Computed values

We ran r2SCAN meta-GGA on LuBiO<sub>4</sub> (1 1 1) (P2/c, monoclinic) and found that its surface energy is 1.1 J/m2.
We ran HSE06 hybrid DFT on SiTe2 (I-42d) and found that its calculated least direct gap is 2.31 eV and its calculated band gap with spin-orbit coupling is 2.21 eV.
We ran r2SCAN+rVV10 on the (310) surface of Al7As5Se3 (Pmc21) (remark: perhaps lowered by a distortion) and found that its surface energy is 0.8 J/m2.
We ran PET-MAD, on structures that it relaxed and DFT didn't on the (010) surface of Ni2SiO4 (Pnma) (remark: on (010), next to Ni and O) and found that its barrier to splitting gaseous H2 by a learned potential, which relaxed the structures is 0.57 eV, its barrier to splitting adsorbed H2 by a learned potential, which relaxed the structures is 0.86 eV, its transition-state energy for splitting H2 by a learned potential, which relaxed the structures is 0.57 eV and its energy of H2's fragments side by side by a learned potential, which relaxed the structures is 0.29 eV.
We ran r2SCAN+U ΔSCF, scaled to measurement on Li<sub>2</sub>CaLuMgAlN<sub>4</sub> (P2<sub>1</sub>/c, monoclinic) and found that its estimated energy of Ce³⁺'s lowest 4f-5d absorption is 1.72 eV.
We ran r2SCAN meta-GGA on K<sub>2</sub>NiP<sub>2</sub> (Cmcm, orthorhombic) and found that its density is 2.71 g/cm³, its energy above competing phases is -35 meV/atom and its cohesive energy is 3.21 eV/atom.
We ran r2SCANh on Ca<sub>15</sub>Ge<sub>8</sub>SiO<sub>32</sub> (P1, triclinic) and found that its magnetic moment is 0.0 μB/atom.
We ran the study of adsorption in BEEF-vdW (on RPBE's structures) on NiAg<sub>6</sub>Au<sub>17</sub> (0001) (P-62m, hexagonal) (slab: large) and found that its spread of the adsorption energy of COOH over BEEF-vdW's ensemble is 0.20 eV, its spread of the adsorption energy of HCOO over BEEF-vdW's ensemble is 0.22 eV and its spread of the adsorption energy of COOH less that of HCOO over BEEF-vdW's ensemble is 0.10 eV.